Simulation summary

gaseous SiI(OMe)2, name: iododimethoxosilicon by ωB97M-V without VV10//ωB97X-D3(BJ) (remark: not checked against measurements) → mean static electronic polarisability 14.7 Å³